Computed values

[r2SCAN+rVV10 on rev-vdW-DF2 geometries] bare TiN(100), ordered monolayer of the phosphonic acid C6H2F5O3P (R-PO(OH)2 → RPO3H* + ½ H2, R = pentafluorophenyl), 3.74 molecules per nm², 2 per cell (remark: not checked against measurements): reaction energy per molecule (from the uncoated surface and the gas, negative if favourable) = -3.89 eV, work function of the uncoated surface = 2.80 eV
[r2SCAN] monoclinic ZrO2 (P21/c), As on O's site, on the O site with 3 Zr neighbours at a mean 2.09 Å, net spin 1 μB at charge 0 and 0 μB at charge -1 (remark: it has rearranged away from the named sites; one charge is never the lowest (negative U); such values missed their lab check): relaxation energy (charge 0, from the geometry of charge -1) = 0.83 eV, Huang Rhys factor (charge 0, from the geometry of charge -1) = 20, effective phonon energy (charge 0, along the 0/-1 configuration coordinate) = 32 meV, relaxation energy (charge -1, from the geometry of charge 0) = 0.83 eV, Huang Rhys factor (charge -1, from the geometry of charge 0) = 20, effective phonon energy (charge -1, along the 0/-1 configuration coordinate) = 34 meV
[HSE06 on r2SCAN geometries] amorphous Ga-Zn-O with Ga:Zn = 2:1, Ga atom (with a share of the trapped electrons; neighbours O at 1.86, 1.87 and 1.92 Å; nearest metal Ga at 2.43 Å; 1.75 Å from the defect) at an O vacancy (charge 0; the missing O was bonded to 2 Ga and 1 Zn; nearest metals Ga at 1.4 Å, Ga at 1.7 Å, Zn at 2.3 Å, Ga at 3.1 Å and Ga at 3.1 Å) (remark: such values missed their lab check; a learned potential made the glass): quadrupole coupling C_Q of ⁷¹Ga = 11.9 MHz, field-gradient asymmetry η = 0.71
[LAK on r2SCAN geometries] amorphous In-Ga-O with In:Ga = 3:1, O atom (bonded to 3 In; 3.82 Å from the defect) at interstitial H (charge -1; as H on metal; nearest metals Ga at 1.7 Å, In at 2.0 Å, Ga at 2.6 Å, In at 3.6 Å and Ga at 3.7 Å) (remark: such values missed their lab check; a learned potential made the glass; usually not the lowest form at this charge): quadrupole coupling C_Q of ¹⁷O = 4.68 MHz
[DD-RSH-CAM + a hydrogenic model with r2SCAN's band mass] zinc-blende CdTe (F-43m), In on Cd's site (remark: spin-orbit coupling matters here, and is left out; this method missed its lab check): transition level above valence band (+1/0) = 1.95 eV, transition level below conduction band (+1/0) = 0.01 eV; vs experiment: CdTe (F-43m): defect level below the conduction band = 14 meV, or 0.014 eV (for In, donor, Cd site), defect level below the conduction band = 14 meV (for In, shallow donor)
[RPBE//rev-vdW-DF2] PH adsorbate on the Co/Si-terminated CoSi2(110) facet (remark: the same calculation in rev-vdW-DF2 missed its lab check): formation energy (against PH3(g) and H2(g)) = -0.51 eV
[RPBE ΔSCF on r2SCAN+rVV10 geometries] bare Cu(111), C atom (bonded to 3 H and C; one of 2 alike) of intact adsorbed Et2S, coverage 1.14 per nm² (remark: its lab check passed, but had no case like this; the hole is probably overscreened in this small cell): core-level C 1s binding energy (from the Fermi level, calibrated to one measured line) = 285.46 eV
[r2SCAN+rVV10//rev-vdW-DF2] SiCl4 adsorbed on Si-terminated PtSi(011) (axes b < a < c) precovered with 3.8 CH3 per nm², 1.58 nm² cell (remark: the same calculation in rev-vdW-DF2 missed its lab check on clean surfaces): adsorption energy (negative if bound) = -0.48 eV, change in adsorption energy from the clean surface (positive if weaker) = -0.04 eV